According to DFT (PBE), WNb3O8 (space group No. 47) has a volumetric mass density of 6.918 g/cm3, a mean nearest-neighbour distance of 2.019 Å, a cell length a of 2.857 Å, a lattice constant b of 7.033 Å, a unit-cell edge length c of 7.056 Å and an average of the 6 shortest interatomic distances from the Nb site of 2.064 Å.
At the DFT (r2SCAN) level, NbCl5 (space group I4/m) shows an electron effective mass m* of 1.35 m_0.
According to optB88-vdW, Hg6ZnSeTe6 (space group No. 160) has a cell volume per atom of 35 Å3/atom.
According to DFT (PBEsol), Sr2TiMnO6 (space group No. 123) (at 4 GPa) (remark: not the ground state) has a cell volume per atom of 11 Å3/atom.
At the DFT (PBE) level, In2SeS (space group No. 31) (+1.6% biaxial strain in the (001) plane, other dimensions held) shows a hole effective mass mh* harmonically averaged over directions of 0.736 m_0, an E_strained − E_unstrained of 1.608 meV per atom and a half-trace of the in-plane stress tensor (compression negative) of 0.598 GPa.
According to DFT (r2SCAN), Bi2FeAlO6 (space group No. 225) has a theoretical band gap Eg of 0.0 eV.
At the DFT (PBE) level, GaAlS3 (space group No. 74) (remark: doubtful: it includes the strain energy of another functional's geometry) shows a formation energy per atom of -0.6 eV atom⁻¹.
At the DFT (PBE) level, Lu2ScAl9 (space group P-3m1) shows a theoretical band gap Eg of 0.0 eV.
At the DFT (PBE) level, FePb2SbO6 (space group No. 123) (at 4 GPa) shows a cell length a of 5.680 Å, a unit-cell edge length c of 3.988 Å, a volumetric mass density of 8.879 g/cm3, a mean nearest-neighbour distance of 2.154 Å and an average of the 6 shortest interatomic distances from the Fe site of 2.023 Å.
At the RPBE level, ScInAlN3 (space group No. 44) shows a theoretical Eg (direct) of 2.141 eV.
According to DFT (PBE), Ge2SnTiO6 (space group No. 160) has an εs of 32.
According to AM05, GeSi7 (space group No. 8) (remark: doubtful: it includes the strain energy of another functional's geometry) has a formation energy per atom of 0.0 eV atom⁻¹.
According to SevenNet-l3i5 (machine-learned potential), TiNbVN3 (space group No. 44) (+1.5% uniaxial strain along [100]) has a cell volume per atom of 10 Å3/atom.
According to DFT (PBE), TaRu3C4 (space group No. 65) has a formation energy per atom of 0.5 eV atom⁻¹.
According to hybrid DFT (HSE06), AlF3 (space group Pm-3m) (-3% biaxial strain in the (001) plane) has a theoretical Eg (direct) of 11.06 eV. Experiment gives unstrained AlF3 (R-3c) a band gap of 11.0 eV (approximate value).
According to DFT (PBE), YTaO4 (space group C2/m) has an electron effective mass m* of 1.09 m_0.
At the DFT (PBE) level, Fe2Ni4GeSi (space group No. 123) shows a theoretical band gap Eg of 0.0 eV.
According to DFT (PBEsol), platinum (space group No. 225) has an elastic stiffness coefficient c44 of 80.26 GPa. In experiments on it, the C44 is 76.5 GPa (fcc).
At the rigid-ion Morse (force field) level, tetragonal BaTiO3 (space group P4mm) (-2% uniaxial strain along [001]) (remark: doubtful) shows an E_strained − E_unstrained of 2.227 meV per atom and a uniaxial stress (+ tensile, − compressive) of -2.847 GPa.
According to SevenNet-0 (machine-learned potential), Fe2PtNi (space group No. 166) (remark: without LO-TO splitting) has an ω_max(Γ) of 312 cm^-1.
According to DFT (LDA), selenium (space group No. 12) (at 1 GPa) has an average Fermi velocity of 5.634 10⁵ m/s.
According to PET-OMAD-S (machine-learned potential), In2GaAlS6 (space group No. 146) (R3 order with 50% unlike pairs) has an E_rel (reference: R3 ordering, 25% unlike pairs) of 10.01 meV per atom.
At the vdW-DF-cx level, Fe2Co3Ni3 (space group No. 115) shows a net magnetic moment μ of 1.5 μB/atom.
According to DFT (PBEsol), SnSiO4 (space group No. 3) (+1.6% biaxial strain in the (100) plane) has an E_strained − E_unstrained of 0.975 meV per atom and a half-trace of the in-plane stress tensor (compression negative) of 0.876 GPa.